Calculations on monoclinic FeAsO<sub>4</sub> (space group #14) with r2SCAN+rVV10 yield a ρ of 4.37 g/cm3, a ΔE vs. competing phases of 21 meV per atom and an E<sub>coh</sub> of 4.73 eV/atom. In experiments on it, the density is 4.32 g/cm³ (monoclinic, single crystal, specific gravity).

With r2SCAN, we obtain for orthorhombic TaFeB<sub>3</sub> (space group #63) a ρ of 10.22 g/cm3, a ΔE vs. competing phases of 37 meV per atom, an E<sub>coh</sub> of 6.77 eV/atom and an electronic DOS g(E<sub>F</sub>) of 0.29 per eV per atom.